We ran r2SCAN on HSE06 geometries on Hf on Al's site next to Y on Al's site in wurtzite AlN (P63mc) (charge 0, spin 1/2, about C1 symmetry, nucleus: N with 3 Al at 1.87 to 1.89 Å and 1 Hf at 2.10 Å, 2.1 Å from the atom with the most spin) and found that its C$_Q$(¹⁴N) is -0.91 MHz and its net spin within the atom's Voronoi cell is 0.037 electrons.